Calculated properties

| crystal | space group | system | theory | remark | result |
|---|---|---|---|---|---|
| hexagonal GaSc$_{3}$ | P6$_{3}$/mmc | - | vdW-DF | - | D(E) averaged from about 0.2 eV below to about 0.2 eV above E$_{F}$ 1.734 states/eV per atom |
| hexagonal Cu$_{4}$Ti$_{3}$Ge$_{2}$(10-10) surface | P-62m | 15.9-Å-thick slab | HSE06 | - | D(E) averaged from about 0.2 eV below to about 0.2 eV above E$_{F}$ 0.357 states/eV per atom |
| tetragonal InRu$_{2}$Y$_{3}$(110) surface | P4/mmm | 9.7-Å-thick slab | r2SCAN | - | D(E) averaged from about 0.2 eV below to about 0.2 eV above E$_{F}$ 0.751 states/eV per atom |
| Fe4Ni | R-3m | - | LDA | - | D(E) averaged from about 0.2 eV below to about 0.2 eV above E$_{F}$ 1.204 states/eV per atom; spin polarization around the Fermi energy -64.66 %; largest single-site spin moment (m$_{max}$) 2.550 Bohr magnetons |
| tetragonal Ru$_{5}$Ti$_{4}$Si(110) surface | P4/mmm | 8.6-Å-thick slab | HSE06 | doubtful | D(E) averaged from about 0.2 eV below to about 0.2 eV above E$_{F}$ 0.386 states/eV per atom |
| hexagonal Sn$_{2}$Ga$_{3}$FeSc$_{3}$ | P-62m | - | r2SCAN | - | D(E) averaged from about 0.2 eV below to about 0.2 eV above E$_{F}$ 0.190 states/eV per atom |
| CaPdGe | P21/c | (010) surface, 11.4 Å film | PBEsol | - | D(E) averaged from about 0.2 eV below to about 0.2 eV above E$_{F}$ 0.492 states/eV per atom |
| rhombohedral AgTi$_{3}$Te$_{6}$ | R-3 | - | HSE12s | - | D(E) averaged from about 0.2 eV below to about 0.2 eV above E$_{F}$ 0.400 states/eV per atom |
| tetragonal Ga$_{2}$ZnCuLa(100) surface | I-4m2 | 4.3-Å-thick slab | PBEsol | - | D(E) averaged from about 0.2 eV below to about 0.2 eV above E$_{F}$ 0.797 states/eV per atom |
| cubic GaZnSc$_{2}$(110) surface | Fm-3m | 9.3-Å-thick slab | HSE06 | - | D(E) averaged from about 0.2 eV below to about 0.2 eV above E$_{F}$ 0.602 states/eV per atom |
| trigonal CuNb$_{2}$CS$_{2}$ | P3m1 | - | HSE06 | - | D(E) averaged from about 0.2 eV below to about 0.2 eV above E$_{F}$ 0.199 states/eV per atom |
| Ti2RuRh | Fm-3m | (110) surface, 8.6 Å film | r2SCAN | - | D(E) averaged from about 0.2 eV below to about 0.2 eV above E$_{F}$ 0.591 states/eV per atom |